Computed values

formula & space group & system & theory & result & lab value \\
\hline
tetragonal KN$_{2}$V & I-42d & - & DFT (PBE) & V/N 16.4 Å3/atom & - \\
monoclinic pearl ash & C2/c & - & r2SCAN meta-GGA & formation energy from the elements -1.83 eV atom⁻¹ & K2CO3 (P21/c): formation enthalpy = -1146 kJ/mol (298 K) \\
tetragonal ClF$_{2}$Fe & P4$_{2}$/mnm & transition: Néel & r²SCAN+U fit to orders & mean-field T_N from exchange constants fitted to magnetic orderings 341 K; paramagnetic Curie temperature θ$_{p}$ by total-energy mapping of magnetic orders -334 K; spin-wave bandwidth (total-energy mapping method) 38 meV; spin-wave velocity (total-energy mapping) 12.2 km/s & - \\
tetragonal AlCsTe$_{2}$ & I-4m2 & - & DFT (PBE) & D$_{calc}$ 4.57 g/cm³; formation energy with respect to competing phases 101 meV/atom; cohesive energy (E$_{coh}$) 3.00 eV atom⁻¹ & - \\